Calculated properties

Ti3Co3Ge2Si [P3], Ga at the Ge position (Ga_Ge) (next to 6 Co and 3 Ti), 1 in 6
functional: rSCAN
DOS near EF (about ±0.4 eV): 0.682 states/eV per atom

ZrSnSe4 [P2/m], nanosheet, 1 layer
functional: LDA
cleaving energy: 0.31 J m-2

Cu3Sn [P63/mmc], neutral H interstitial defect (H_i), 24-atom cell
functional: LDA
DOS near EF (about ±0.4 eV): 0.261 states/eV per atom

(10-10)-oriented CoAg surface [R-3m], 6.3 Å film
functional: GGA-PBE
surface energy: 0.95 J m-2